Computed values

We ran first-order quasi-harmonic phonons in HSE06 (with r2SCAN's k-mesh correction) on ε1-Cu<sub>3</sub>Ge and found that its fraction of the positive contribution to thermal expansion canceled by modes with negative Grüneisen parameters at 300 K (HSE06) is 0.00 %.